Calculated properties

formula; method; Zr-I bond length in the transition state (breaking bond) [angstrom]; forming I-Al bond distance at the TS [angstrom]; ν_imag of the transition state (magnitude, slab frozen) [cm^-1]; net charge on the adsorbate at the saddle point (Bader partitioning) [e]; zero-point energy contribution to the forward activation barrier [eV]
the reaction ZrI4* + AlH3* → AlH3I* + ZrI3* on Al-terminated D023-ZrAl3(110); rev-vdW-DF2; 3.99; 2.93; 29; -2.22; -0.03